InMo6S8 Chevrel phase
functional: r2SCAN
colour CIELAB (L*): 70
colour CIELAB (a*): 1
colour CIELAB (b*): 0.00
colour CIELAB (C*): 1

thorium gold silicide (ThAuSi) (space group P-6m2)
functional: r2SCAN
colour CIELAB (L*): 73
colour CIELAB (a*): -2
colour CIELAB (b*): 2
colour CIELAB (C*): 3

Ti5NiZn4 intermetallic (space group P4/mmm)
functional: r2SCAN
colour CIELAB (L*): 76
colour CIELAB (a*): 1
colour CIELAB (b*): -2
colour CIELAB (C*): 2

Ca2AuGa3 intermetallic (space group Cm)
functional: r2SCAN
colour CIELAB (L*): 80
colour CIELAB (a*): -1
colour CIELAB (b*): -1
colour CIELAB (C*): 1

copper gold germanide (Cu6AuGe) (space group P-6m2)
functional: r2SCAN
colour CIELAB (L*): 86
colour CIELAB (a*): 2
colour CIELAB (b*): 6
colour CIELAB (C*): 6

Nb2Ga3Al3 intermetallic (space group P-4m2)
functional: r2SCAN
colour CIELAB (L*): 77
colour CIELAB (a*): 1
colour CIELAB (b*): -1
colour CIELAB (C*): 2

Ca2MgNi3As4 (space group P-4m2)
functional: r2SCAN
colour CIELAB (L*): 60
colour CIELAB (a*): 5
colour CIELAB (b*): -11
colour CIELAB (C*): 12

Sc3Ru2Ir intermetallic (space group P4/mmm)
functional: r2SCAN
colour CIELAB (L*): 69
colour CIELAB (a*): -2
colour CIELAB (b*): 2
colour CIELAB (C*): 3

HgCdTeS (space group R3m)
functional: r2SCAN+rVV10
colour CIELAB (L*): 62
colour CIELAB (a*): -2
colour CIELAB (b*): -1
colour CIELAB (C*): 2

SrAu2ZnGa2 intermetallic (space group P-3m1)
functional: r2SCAN
colour CIELAB (L*): 84
colour CIELAB (a*): -3
colour CIELAB (b*): 6
colour CIELAB (C*): 6

Hf3Ga3Al2 (space group Cmcm)
functional: r2SCAN
colour CIELAB (L*): 77
colour CIELAB (a*): 0.00
colour CIELAB (b*): 2
colour CIELAB (C*): 2

SrZn3 intermetallic (space group Cmcm)
functional: r2SCAN
colour CIELAB (L*): 78
colour CIELAB (a*): 2
colour CIELAB (b*): -1
colour CIELAB (C*): 3

CaMg14Hf intermetallic (space group P-6m2)
functional: r2SCAN
colour CIELAB (L*): 92
colour CIELAB (a*): -1
colour CIELAB (b*): 1
colour CIELAB (C*): 1

ZrRhIr2 (space group P4/mmm)
functional: r2SCAN
colour CIELAB (L*): 77
colour CIELAB (a*): 5
colour CIELAB (b*): -2
colour CIELAB (C*): 6

CaAg2In3 intermetallic (space group Immm)
functional: r2SCAN
colour CIELAB (L*): 89
colour CIELAB (a*): 0.00
colour CIELAB (b*): 3
colour CIELAB (C*): 3

NdMnGeH (space group P4/nmm)
functional: r2SCAN
colour CIELAB (L*): 75
colour CIELAB (a*): -2
colour CIELAB (b*): 1
colour CIELAB (C*): 3

scandium gallium oxide (Sc3GaO) (space group P63/mmc)
functional: r2SCAN
colour CIELAB (L*): 71
colour CIELAB (a*): 1
colour CIELAB (b*): 1
colour CIELAB (C*): 1

titanium nickel phosphide (TiNiP) (space group P21/m)
functional: r2SCAN
colour CIELAB (L*): 77
colour CIELAB (a*): -1
colour CIELAB (b*): 2
colour CIELAB (C*): 2

lanthanum yttrium gallium nitride (La2YGaN) (space group P4/mmm)
functional: r2SCAN
colour CIELAB (L*): 78
colour CIELAB (a*): 0.00
colour CIELAB (b*): 6
colour CIELAB (C*): 6

YNi2Al (space group Pmmn)
functional: r2SCAN
colour CIELAB (L*): 81
colour CIELAB (a*): 2
colour CIELAB (b*): 6
colour CIELAB (C*): 6

BaCaGa2Si2 (space group P63/mmc)
functional: r2SCAN
colour CIELAB (L*): 73
colour CIELAB (a*): -5
colour CIELAB (b*): 7
colour CIELAB (C*): 8

Hf2Zr3Rh (space group Cmmm)
functional: r2SCAN
colour CIELAB (L*): 80
colour CIELAB (a*): 2
colour CIELAB (b*): 3
colour CIELAB (C*): 4

Tc3P (space group I-42m)
functional: r2SCAN
colour CIELAB (L*): 84
colour CIELAB (a*): 0.00
colour CIELAB (b*): 1
colour CIELAB (C*): 1

Hf2TiRh9 (space group P4/mmm)
functional: r2SCAN
colour CIELAB (L*): 82
colour CIELAB (a*): -2
colour CIELAB (b*): 6
colour CIELAB (C*): 6

ScNbFe4 intermetallic (space group F-43m)
functional: r2SCAN
colour CIELAB (L*): 81
colour CIELAB (a*): 1
colour CIELAB (b*): 4
colour CIELAB (C*): 4

praseodymium iron germanide (PrFeGe3) (space group I4mm)
functional: r2SCAN
colour CIELAB (L*): 79
colour CIELAB (a*): 0.00
colour CIELAB (b*): 1
colour CIELAB (C*): 1

BaSrCa2Pd intermetallic (space group P4/mmm)
functional: r2SCAN
colour CIELAB (L*): 82
colour CIELAB (a*): -7
colour CIELAB (b*): 18
colour CIELAB (C*): 19

Hf4GePN2 (space group P-6m2)
functional: r2SCAN
colour CIELAB (L*): 80
colour CIELAB (a*): -1
colour CIELAB (b*): 4
colour CIELAB (C*): 4

Sr4Ag2Zn intermetallic (space group R-3m)
functional: r2SCAN
colour CIELAB (L*): 79
colour CIELAB (a*): 11
colour CIELAB (b*): 16
colour CIELAB (C*): 19

La6RhIr intermetallic (space group P-31c)
functional: r2SCAN
colour CIELAB (L*): 78
colour CIELAB (a*): 1
colour CIELAB (b*): 6
colour CIELAB (C*): 6

Mg2Ni2In intermetallic (space group C2/c)
functional: r2SCAN
colour CIELAB (L*): 81
colour CIELAB (a*): 2
colour CIELAB (b*): 2
colour CIELAB (C*): 3

TmSnGe (space group Cmcm)
functional: r2SCAN
colour CIELAB (L*): 77
colour CIELAB (a*): 4
colour CIELAB (b*): 1
colour CIELAB (C*): 4